We ran r²SCAN on triclinic Cs2CeI3Br3 [P1] and found that its energy of mixing from Cs2CeBr6 and Cs2CeI6 in the P-3m1 structure is 5.716 meV/atom.